DFT results

Calculations on the neutral V_Ga defect in GaAl5P6 [R3] (calculated in a cell of 48 atoms) with r2SCAN yield a net magnetic moment of the simulation cell (spin only) of 3 Bohr magnetons and a largest local magnetic moment (spin contribution) of 0.382 Bohr magnetons. Calculations on the neutral V_Hf defect in Hf2SnGeO8 [C2/m] (calculated in a cell of 36 atoms) with r2SCAN yield a net magnetic moment of the simulation cell (spin only) of 4 Bohr magnetons and a largest local magnetic moment (spin contribution) of 0.706 Bohr magnetons.